compound	space group	case	theory	remark	result
electron-impact ion-pair formation from gas-phase TeOCl giving TeCl⁺ and O⁻	-	-	r2SCAN-D4//ωB97X-D3(BJ)	not checked against measurements	thermochemical threshold E_th(0 K) 11.15 eV
monoclinic InAl7N8	#8	K at the In position, ordered alloy, chemical potentials vs. elemental references: -1.32 eV (K), 0 eV (In)	r2SCAN with HSE06 band edges	not converged with the cell's size; not checked against measurements	formation energy E_f of the defect with charge -2 for a Fermi level at the top of the valence band 11.69 eV
wurtzite AlN with B on 8.33% of the cation sites, with the dopants filling whole columns along c	-	stress-free, Al44B4N48 cell, single domain	DFT-HSE06	the same calculation in r2SCAN+rVV10 missed its lab check	d33 5.1 pm/V; d31 -2.0 pm/V; d15 -2.0 pm/V; d33,f piezo coefficient of a clamped thin film (c-axis direction) 3.92 pm/V
aqueous conversion of [WO(C4H4O6)(OH)2(H2O)] (distorted octahedral, singlet, ligand bound by 1 alcohol O and 1 carboxyl O, protonated at alcohol O and carboxyl O) to [WO(C4H4O6)(OH)2] (octahedral, singlet, ligand bound by 1 alcohol O and 2 carboxyl O, protonated at alcohol O and carboxyl O)	-	balanced by liquid water; ligand, in any protonation state: L-tartrate	PBE0-D3(BJ)/SMD//B3LYP-D4 with no outer waters	not checked against measurements	standard Gibbs energy difference (products − reactants) at 25 °C 1.5 kJ mol⁻¹